Hg4ZnS5 [I-4m2] | HSE | calculated bandgap 0.79 eV
titanium orthosilicate (TiSiO4) [Pnc2] | r2SCAN+D3(BJ)-ATM | calculated bandgap 2.71 eV
Ba2Ca2BiTe2Br [I4/mmm] | HSE | calculated bandgap 1.18 eV
Al3PSb2 [P3m1] | GGA-PBEsol (remark: doubtful: the gap is so narrow that the bands may be crossed or inverted) | calculated bandgap 0.04 eV
2H-CuAlO2 [P63/mmc], -4.5% uniaxial strain along [1-100] | GLLB-SC | calculated bandgap 3.25 eV
Ba2ZnIn3 [Cm], on the lattice of Ba2MgIn3 | PBEsol+D3(BJ) | calculated bandgap 0.00 eV
B4PAs2Sb [R3m], +0.5% biaxial strain in the (11-20) plane | GGA-PBEsol | calculated bandgap 0.40 eV
Ca2PdAu [Amm2] | GGA-PBEsol | calculated bandgap 0.00 eV
LiLa2AuO2Se2 [P-4m2] | HSE | calculated bandgap 2.17 eV
Mg2CdZnO4 [Amm2] | HSE | calculated bandgap 2.85 eV
BaTeSe2 [P4mm], +1% biaxial strain in the (001) plane | HSE03 | calculated bandgap 0.00 eV
Pb2SnSTe2 [P3m1], at 3 GPa | r²SCAN | calculated bandgap 0.45 eV
Mg2Cd2STe3 [Cm], -3.6% biaxial strain in the (001) plane | HSE | calculated bandgap 1.95 eV
Li3AgCl4 [I-42m] | WC | calculated bandgap 3.54 eV
AuPd [P3m1] | HSEsol+SOC | calculated bandgap 0.00 eV
CsOsF6 [R-3m] | HSE | calculated bandgap 3.71 eV
CoGeSi [P21/m] | HSE | calculated bandgap 0.00 eV
RbSrCO3F [P-6m2], -1% biaxial strain in the (10-10) plane | M06-SX | calculated bandgap 6.21 eV
Cd2ZnS2Te [I-4m2] | LDA | calculated bandgap 0.59 eV
W3VSi2C6 [P3m1] | PBEsol+DMFT | calculated bandgap 0.00 eV
ScGa2AlN4 [I-4], on the lattice of ScIn2AlN4 | HSE | calculated bandgap 3.32 eV
CaAg2Sn3 [P6/mmm], on the lattice of BaAg2Sn3 | MS-PBEl | calculated bandgap 0.00 eV
magnesium cyanamide (MgCN2) [R-3m], +2% uniaxial strain along [0001] | GLLB-SC | calculated bandgap 6.02 eV
carbon diselenide (CSe2) [Cmce], at 4.5 GPa | r2SCAN+D3(BJ) | calculated bandgap 1.20 eV